First-principles data

HSE06 predicts that the (100) surface of InGa4As2Sb3 (I-4m2) (6.4 Å film) has an E$_{vac}$ − E$_{CBM}$ of 4.49 eV. LDA predicts that a neutral P-site vacancy (VP) (site 1 of 4) in Ga$_{5}$InP$_{6}$ (No. 25) (pure-element reservoirs, 24-atom supercell) (remark: doubtful: it includes the strain energy of another functional's geometry) has an E$_{f}$ of 3.52 eV. vdW-DF-cx gives the (100) surface of GaSc$_{3}$Y$_{2}$N$_{6}$ (No. 12) (6.9 Å thick film) an E$_{vac}$ − E$_{CBM}$ of 2.07 eV. PBEsol predicts that a neutral C vacancy in MgB2C2 (Pnnm) (60-atom cell, from the pure elements) has an E$_{f}$ of 4.20 eV. r2SCAN+D3(BJ) gives Nb$_{2}$TiPtS$_{8}$ (No. 156) a unit-cell parameter a of 3.425 Å and a lattice parameter c of 22.78 Å. LDA predicts that a neutral Co vacancy in Sc4CoPd2Zn (R-3m) (32-atom cell, from the pure elements) (remark: doubtful: it includes the strain energy of another functional's geometry) has an E$_{f}$ of 1.19 eV. PBEsol gives the (110) surface of NiRuSc$_{2}$ (No. 225) (6.7 Å thick film) a density of states N(E) averaged over approximately E$_{F}$ ± 0.2 eV of 0.691 states/eV per atom. LDA gives the (10-10) surface of Al$_{2}$MoTi$_{3}$ (No. 164) (3.9 Å thick film) (remark: doubtful: it includes the strain energy of another functional's geometry) a specific surface energy of 2.52 J m⁻².